Calculated properties

According to r2SCAN meta-GGA, a neutral Zr vacancy in HfZr3P4 in Pm-3m (32-atom cell) has a density of states within about 0.4 eV of the Fermi level of 0.420 states/eV per atom.
According to r2SCAN meta-GGA, Va_B^× in V5B2C in I4/mcm, no. 140 (supercell size: 32 atoms) has a density of states within about 0.4 eV of the Fermi level of 0.486 states/eV per atom.
At the r2SCAN meta-GGA level, Pd_P^× in CrPt4PdP in P4/mmm, no. 123 (supercell size: 28 atoms) shows a density of states within about 0.4 eV of the Fermi level of 0.731 states/eV per atom, a spin polarisation near the Fermi level of 47.18 %, a net spin moment of the cell of 11.84 μB and a largest spin moment on one atom of 3.172 μB.
According to DFT-LDA, SnIrPtO6 in Cm, no. 8 has a density of states within about 0.4 eV of the Fermi level of 0.466 states/eV per atom and a largest spin moment on one atom of 0.001 μB.